DFT results

Crystal & Symmetry & Functional & Calculated smallest direct gap [eV] \\
\hline
Pb$_{4}$SSe$_{3}$ & R$\bar{3}$m & HSE06 & 0.791 \\
In$_{2}$Al$_{2}$AsSb$_{3}$ & P$\bar{4}$m2 & WC & 0.210 \\